* MnAu6Cd [C2/m]: MS1 (remark: doubtful: it includes the strain energy of another functional's geometry) formation enthalpy -0.20 eV/atom
* Hg2SeTe [P-4m2]: SCAN+rVV10 (remark: doubtful: it includes the strain energy of another functional's geometry) relative energy E_rel (reference: I-42m ordering) 4.258 meV atom⁻¹
* Ba2SnTiO6 [P4/mmm], started as Pmm2: r2SCAN energy per atom referenced to the P4/mmm structure 0.00 meV atom⁻¹
* Te2SeSO8 [Cm], -2.4% uniaxial strain along [100]: DD-r2SCANH calculated minimum direct energy gap 5.288 eV
* In3BP4 [Amm2]: r2SCAN effective mass of electrons 0.11 m₀
* Ag2SiSe3 [Cc]: PET-OMat-S+D3(BJ) (machine-learned potential) (remark: without LO-TO splitting) top zone-centre optical mode 450 cm⁻¹
* KNaZnCdSbAs [P3m1]: LDA calculated minimum direct energy gap 0.146 eV
* AsNiO3 [Pnma]: PBEsol (remark: not the ground state; doubtful) volume 9.9 Å³/atom